DFT results

sinoite (disilicon dinitride oxide), V_{N}⁰, 30 atoms per supercell
functional: DFT-PBEsol
mean outward displacement of first-shell atoms from the defect site: -0.085 Å
maximum displacement of a host atom from its unrelaxed position: 0.298 Å

elemental phosphorus [Cmce], V_{P}⁰, 24 atoms per supercell
functional: PBE+D3(BJ)
mean outward displacement of first-shell atoms from the defect site: -0.264 Å
maximum displacement of a host atom from its unrelaxed position: 0.817 Å